Computed values

- BiTeI (bismuth telluride iodide) [P6₃mc, no. 186]: rVV10 calculated energy band gap 1.1 eV; vs experimental value: BiTeI (P3m1): band gap 0.38 eV